Measurements on BaO (NaCl type, Fm-3m) find a formation enthalpy of -553.5 kJ/mol (298 K). According to HSEsol, B8 BaO has an energy of formation of -2.6 eV per atom.